DFT results

compound & space group & system & measured & method & remark & result \\
\hline
NaMgAs & P4/nmm & at 0.5 GPa & - & DFT-PBEsol & doubtful & mean electronic dielectric constant ε∞ 8.159 \\
K2Ag2GeSe4 & Fddd & - & - & DFT-PBE & doubtful & mean electronic dielectric constant ε∞ 6.240; zero-frequency electronic refractive index (directional average) 2.498 \\
B4N3P & Imm2 & - & - & PBE+D3(BJ) & doubtful & mean electronic dielectric constant ε∞ 6.832; zero-frequency electronic refractive index (directional average) 2.614 \\
gallium phosphide (GaP) & P63mc & using the GaAs cell parameters & unstrained GaP (F-43m): refractive index = 3.45 (at 560 nm); unstrained GaP (cubic, F-43m): electronic permittivity = 9.1 & DFT-PBE & doubtful & mean electronic dielectric constant ε∞ 12.69; zero-frequency electronic refractive index (directional average) 3.562 \\